When Ti₃Co₄Ge₂Si₂ (Immm, no. 71) is calculated with r2SCAN, the average Bader volume per Ti atom is 10.1 Å^3, the average Bader volume per Co atom is 12.7 Å^3, the average Bader volume per Ge atom is 18.7 Å^3 and the average Bader volume per Si atom is 12.7 Å^3.
When Cs₂NaCoF₆ (C2/m, no. 12) is calculated with r2SCAN+U, the average Bader volume per Cs atom is 32.5 Å^3, the average Bader volume per Na atom is 8.0 Å^3, the average Bader volume per Co atom is 7.2 Å^3 and the average Bader volume per F atom is 14.9 Å^3.
When Sr3Ir2Ge2 (Pbcm) is calculated with r2SCAN, the average Bader volume per Sr atom is 19.7 Å^3, the average Bader volume per Ir atom is 28.8 Å^3 and the average Bader volume per Ge atom is 26.2 Å^3.
When Y₄RuIn₃ (P4/mmm, no. 123) is calculated with r2SCAN, the average Bader volume per Y atom is 17.3 Å^3, the average Bader volume per Ru atom is 28.6 Å^3 and the average Bader volume per In atom is 33.3 Å^3.
When Ca₃Sc₂TaN₆ (C2/m, no. 12) is calculated with r2SCAN, the average Bader volume per Ca atom is 11.4 Å^3, the average Bader volume per Sc atom is 8.9 Å^3, the average Bader volume per Ta atom is 10.2 Å^3 and the average Bader volume per N atom is 14.9 Å^3.
When hexagonal Laves phase ReBe₂ is calculated with r2SCAN, the average Bader volume per Re atom is 22.5 Å^3 and the average Bader volume per Be atom is 2.1 Å^3.
We ran r2SCAN on Sc₆CuGa₅ (Cmmm, no. 65) and found that its average Bader volume per Sc atom is 12.1 Å^3, its average Bader volume per Cu atom is 21.4 Å^3 and its average Bader volume per Ga atom is 25.4 Å^3.
When K₂NaYCl₆ (P2₁/c, no. 14) is calculated with r2SCAN+rVV10, the average Bader volume per K atom is 21.3 Å^3, the average Bader volume per Na atom is 8.9 Å^3, the average Bader volume per Y atom is 13.7 Å^3 and the average Bader volume per Cl atom is 34.7 Å^3.
When Sc8Ru2Au (Imm2) is calculated with r2SCAN, the average Bader volume per Sc atom is 13.3 Å^3, the average Bader volume per Ru atom is 40.1 Å^3 and the average Bader volume per Au atom is 39.4 Å^3.
We ran r2SCAN on Ti8AlGe2 (C2/m) and found that its average Bader volume per Ti atom is 14.1 Å^3, its average Bader volume per Al atom is 21.7 Å^3 and its average Bader volume per Ge atom is 23.8 Å^3.
We ran r2SCAN on Nb₄Ge₂C (Pbam, no. 55) and found that its average Bader volume per Nb atom is 15.0 Å^3, its average Bader volume per Ge atom is 20.1 Å^3 and its average Bader volume per C atom is 11.6 Å^3.
When EuIrGe3 (I4mm) is calculated with r2SCAN, the average Bader volume per Eu atom is 19.2 Å^3, the average Bader volume per Ir atom is 23.6 Å^3 and the average Bader volume per Ge atom is 18.6 Å^3.
When SrMnSb2 (P4/nmm) is calculated with r2SCAN+rVV10, the average Bader volume per Sr atom is 20.2 Å^3, the average Bader volume per Mn atom is 16.0 Å^3 and the average Bader volume per Sb atom is 37.7 Å^3.
We ran r2SCAN on YbAu (Pnma) and found that its average Bader volume per Yb atom is 17.3 Å^3 and its average Bader volume per Au atom is 30.6 Å^3.
When FeIrO₄ (P2/c, no. 13) is calculated with r2SCAN+U, the average Bader volume per Fe atom is 7.6 Å^3, the average Bader volume per Ir atom is 11.3 Å^3 and the average Bader volume per O atom is 11.0 Å^3.
When Y₃Ni₄Sn₂ (C2/m, no. 12) is calculated with r2SCAN, the average Bader volume per Y atom is 16.3 Å^3, the average Bader volume per Ni atom is 18.4 Å^3 and the average Bader volume per Sn atom is 25.7 Å^3.
When MgCd₃Te₄ (Amm2, no. 38) is calculated with r2SCAN+rVV10, the average Bader volume per Mg atom is 7.7 Å^3, the average Bader volume per Cd atom is 24.5 Å^3 and the average Bader volume per Te atom is 48.3 Å^3.
When WMo₁₄Cr (P4/mmm, no. 123) is calculated with r2SCAN, the average Bader volume per W atom is 16.8 Å^3, the average Bader volume per Mo atom is 15.6 Å^3 and the average Bader volume per Cr atom is 12.0 Å^3.
When Ca3NiSi2 (Pnma) is calculated with r2SCAN, the average Bader volume per Ca atom is 15.6 Å^3, the average Bader volume per Ni atom is 21.6 Å^3 and the average Bader volume per Si atom is 37.0 Å^3.
When Ni₂RhPt₅ (Pbam, no. 55) is calculated with r2SCAN, the average Bader volume per Ni atom is 9.9 Å^3, the average Bader volume per Rh atom is 13.7 Å^3 and the average Bader volume per Pt atom is 15.9 Å^3.
We ran r2SCAN on YMgSn₂ (P4/mmm, no. 123) and found that its average Bader volume per Y atom is 17.4 Å^3, its average Bader volume per Mg atom is 8.5 Å^3 and its average Bader volume per Sn atom is 36.3 Å^3.
When C₁₀H₅F₅Fe (P2₁/m, no. 11) is calculated with r2SCAN+rVV10, the average Bader volume per Fe atom is 10.3 Å^3, the average Bader volume per C atom is 8.9 Å^3, the average Bader volume per H atom is 6.9 Å^3 and the average Bader volume per F atom is 15.7 Å^3.
We ran r2SCAN+rVV10 on NiPd₂Se₆ (C2/m, no. 12) and found that its average Bader volume per Ni atom is 10.4 Å^3, its average Bader volume per Pd atom is 15.2 Å^3 and its average Bader volume per Se atom is 24.6 Å^3.
We ran r2SCAN on TcOF₂ (Pnna, no. 52) and found that its average Bader volume per Tc atom is 11.1 Å^3, its average Bader volume per O atom is 15.0 Å^3 and its average Bader volume per F atom is 14.8 Å^3.